Calculated properties

Calculations on monoclinic La4CoRh5Sn4 [Pm] with DFT (PBEsol) (remark: doubtful: the average over energy may be far from the value at the Fermi level itself, and can even change the other way) yield a D(E) averaged from about 0.4 eV below to about 0.4 eV above EF of 0.674 states/eV per atom.
With PET-OMAD-S (machine-learned potential), we obtain for rhombohedral Ge3Si6C [R3m] ((0001) in-plane biaxial strain of +1%) a cell volume per atom of 18.9 Å3/atom.